Relaxed structures from a DFT study of Ga on Ge's site next to a vacancy of Ge in Ge (Fd-3m); at the measured lattice

They can include metastable forms, forms that only their symmetry keeps from distorting, and reference structures, such as a clean host or a free molecule. Many lattices were held, and may come from another functional. Learned potentials proposed many of the starting structures, and made any amorphous part.

A supercell with the defect (1 Ga and 214 Ge atoms, charge -2, net moment 1 μB), relaxed in HSE06:
215
Lattice="-16.9712 0.0001 0 -0.0001 16.9732 0 0 0 -16.9735" pbc="T T T"
Ge -16.272 0.719 -16.257
Ge -10.611 0.717 -16.265
Ge -4.942 0.722 -16.261
Ge -7.764 3.544 -16.261
Ge -13.475 3.572 -16.256
Ge -10.613 6.369 -16.26
Ge -13.442 9.182 -16.307
Ge -7.767 9.186 -16.257
Ge -16.276 12.018 -16.307
Ge -10.609 12.019 -16.268
Ge -4.913 11.983 -16.255
Ge -7.769 14.847 -16.265
Ge -2.118 14.846 -16.26
Ge -13.439 14.85 -16.268
Ge -2.123 3.589 -16.246
Ge -4.896 6.364 -16.246
Ge -16.475 6.639 -16.051
Ge -1.842 8.983 -16.052
Ge -12.037 2.142 -14.853
Ge -14.932 5.026 -14.885
Ge -9.186 4.957 -14.851
Ge -12.041 7.782 -14.854
Ge -3.458 10.525 -14.886
Ge -14.879 10.579 -14.917
Ge -9.191 10.604 -14.853
Ge -12.028 13.43 -14.854
Ge -6.344 13.421 -14.853
Ge -0.704 13.418 -14.854
Ge -14.854 16.268 -14.853
Ge -3.53 16.273 -14.851
Ge -6.34 2.146 -14.841
Ge -0.705 2.153 -14.85
Ge -3.434 5.052 -14.768
Ge -6.333 7.782 -14.85
Ge -9.188 16.271 -14.85
Ge -1.83 6.655 -13.681
Ge -4.906 3.58 -13.452
Ge -13.464 11.995 -13.468
Ge -13.442 0.713 -13.438
Ge -7.768 0.718 -13.443
Ge -2.118 0.722 -13.44
Ge -10.599 3.531 -13.44
Ge -16.279 3.579 -13.422
Ge -13.439 6.329 -13.447
Ge -7.763 6.368 -13.439
Ga -16.213 9.247 -13.388
Ge -10.614 9.186 -13.441
Ge -4.906 9.179 -13.423
Ge -7.772 12.016 -13.438
Ge -2.157 12.019 -13.447
Ge -16.272 14.845 -13.441
Ge -10.61 14.848 -13.443
Ge -4.955 14.86 -13.44
Ge -0.789 5.017 -12.089
Ge -14.891 7.704 -12.052
Ge -3.468 7.697 -12.09
Ge -0.783 10.568 -12.052
Ge -14.861 2.136 -12.033
Ge -9.187 2.119 -12.024
Ge -3.533 2.137 -12.022
Ge -12.014 4.94 -12.028
Ge -6.348 4.953 -12.022
Ge -9.189 7.778 -12.029
Ge -12.045 10.596 -12.037
Ge -6.349 10.597 -12.033
Ge -14.863 13.414 -12.037
Ge -9.196 13.431 -12.028
Ge -3.547 13.444 -12.028
Ge -12.027 16.263 -12.028
Ge -6.367 16.272 -12.024
Ge -0.709 16.27 -12.029
Ge -16.268 0.713 -10.611
Ge -10.609 0.704 -10.611
Ge -4.946 0.712 -10.613
Ge -13.44 3.534 -10.608
Ge -7.774 3.54 -10.613
Ge -2.107 3.555 -10.626
Ge -16.291 6.314 -10.612
Ge -10.608 6.362 -10.613
Ge -4.93 6.38 -10.626
Ge -13.473 9.164 -10.641
Ge -7.772 9.19 -10.611
Ge -2.172 9.167 -10.612
Ge -16.294 11.986 -10.641
Ge -10.622 12.011 -10.62
Ge -4.952 12.018 -10.608
Ge -13.447 14.837 -10.62
Ge -7.782 14.849 -10.611
Ge -2.125 14.851 -10.613
Ge -12.023 2.122 -9.196
Ge -6.36 2.126 -9.195
Ge -0.713 2.13 -9.201
Ge -14.857 4.942 -9.187
Ge -9.189 4.952 -9.195
Ge -3.535 4.951 -9.205
Ge -12.031 7.776 -9.206
Ge -6.356 7.773 -9.201
Ge -0.708 7.778 -9.213
Ge -14.864 10.594 -9.214
Ge -9.196 10.603 -9.203
Ge -3.545 10.601 -9.187
Ge -12.026 13.433 -9.201
Ge -6.365 13.436 -9.196
Ge -0.711 13.427 -9.206
Ge -14.855 16.263 -9.203
Ge -9.193 16.266 -9.195
Ge -3.534 16.27 -9.195
Ge -13.439 0.703 -7.782
Ge -7.777 0.709 -7.78
Ge -2.118 0.712 -7.78
Ge -16.266 3.527 -7.772
Ge -10.608 3.537 -7.78
Ge -4.945 3.542 -7.778
Ge -13.44 6.361 -7.78
Ge -7.774 6.368 -7.78
Ge -2.121 6.366 -7.786
Ge -16.273 9.185 -7.783
Ge -10.61 9.19 -7.785
Ge -4.959 9.192 -7.772
Ge -13.446 12.012 -7.793
Ge -7.783 12.019 -7.782
Ge -2.126 12.018 -7.78
Ge -16.269 14.848 -7.785
Ge -10.61 14.848 -7.782
Ge -4.949 14.851 -7.78
Ge -14.85 2.119 -6.361
Ge -9.191 2.124 -6.364
Ge -3.531 2.127 -6.361
Ge -12.019 4.953 -6.362
Ge -6.359 4.955 -6.361
Ge -0.706 4.955 -6.363
Ge -14.853 7.778 -6.364
Ge -9.188 7.777 -6.361
Ge -3.532 7.781 -6.363
Ge -12.025 10.605 -6.372
Ge -6.367 10.608 -6.361
Ge -0.708 10.606 -6.364
Ge -14.853 13.433 -6.372
Ge -9.193 13.436 -6.366
Ge -3.533 13.439 -6.362
Ge -12.022 16.266 -6.366
Ge -6.362 16.268 -6.364
Ge -0.71 16.271 -6.362
Ge -10.609 12.019 -4.953
Ge -13.439 14.85 -4.953
Ge -16.267 0.718 -4.939
Ge -10.608 0.708 -4.948
Ge -4.947 0.71 -4.945
Ge -13.439 3.537 -4.946
Ge -7.776 3.54 -4.945
Ge -2.12 3.543 -4.94
Ge -16.27 6.369 -4.941
Ge -10.607 6.368 -4.943
Ge -4.943 6.366 -4.94
Ge -13.437 9.193 -4.949
Ge -7.768 9.191 -4.938
Ge -2.117 9.188 -4.941
Ge -16.265 12.021 -4.949
Ge -4.949 12.02 -4.946
Ge -7.778 14.851 -4.948
Ge -2.119 14.852 -4.944
Ge -12.019 2.126 -3.531
Ge -6.358 2.128 -3.529
Ge -0.702 2.149 -3.511
Ge -14.852 4.956 -3.527
Ge -9.186 4.957 -3.527
Ge -3.523 4.963 -3.519
Ge -12.026 7.778 -3.529
Ge -6.337 7.785 -3.511
Ge -0.702 7.785 -3.512
Ge -14.855 10.603 -3.534
Ge -9.187 10.608 -3.537
Ge -3.531 10.607 -3.527
Ge -12.022 13.436 -3.537
Ge -6.36 13.439 -3.531
Ge -0.708 13.433 -3.53
Ge -14.85 16.272 -3.537
Ge -9.191 16.268 -3.533
Ge -3.53 16.272 -3.527
Ge -13.439 0.713 -2.118
Ge -7.776 0.71 -2.116
Ge -2.12 0.721 -2.109
Ge -10.607 3.542 -2.112
Ge -4.944 3.543 -2.111
Ge -16.274 3.582 -2.077
Ge -13.453 6.377 -2.108
Ge -7.765 6.367 -2.109
Ge -2.118 6.369 -2.087
Ge -16.256 9.202 -2.097
Ge -10.601 9.193 -2.125
Ge -4.904 9.184 -2.077
Ge -13.438 12.02 -2.122
Ge -7.773 12.019 -2.117
Ge -2.11 12.007 -2.109
Ge -16.265 14.858 -2.125
Ge -10.608 14.851 -2.12
Ge -4.944 14.852 -2.112
Ge -14.855 2.134 -0.702
Ge -9.185 2.13 -0.7
Ge -3.519 2.148 -0.688
Ge -12.033 4.958 -0.703
Ge -6.337 4.967 -0.688
Ge -14.904 7.733 -0.667
Ge -9.189 7.781 -0.702
Ge -12.015 10.604 -0.716
Ge -6.352 10.603 -0.702
Ge -0.753 10.556 -0.668
Ge -14.854 13.444 -0.716
Ge -9.189 13.437 -0.704
Ge -3.529 13.426 -0.703
Ge -12.021 16.27 -0.705
Ge -6.356 16.273 -0.7
Ge -0.706 16.27 -0.703
Ge -0.667 5.044 -0.619
Ge -3.44 7.821 -0.618
